First-principles data

CH₂NH₂* → CH₂NH* + H* on the Si-terminated NiSi₂(111) surface by optB88-vdW//rev-vdW-DF2 (remark: not checked against measurements) -> reaction energy at infinite separation of the adsorbed species 0.08 eV